{"compound": "Ag2ZnBr4", "space_group": "Fd-3m, #227", "method": "r2SCAN+rVV10, fully quasi-harmonic", "orientationally averaged coefficient of linear thermal expansion αL at 300 K from fully quasiharmonic r²SCAN calculations [×10⁻⁶ K⁻¹]": 16.1}
{"compound": "O3-NaScO2", "method": "r2SCAN", "orientationally averaged coefficient of linear thermal expansion αL at 300 K from fully quasiharmonic r²SCAN calculations [×10⁻⁶ K⁻¹]": 14.4, "degree of cancellation of the positive thermal expansivity contribution by negative-γ phonon modes at T = 300 K (r2SCAN meta-GGA) [%]": 0.0}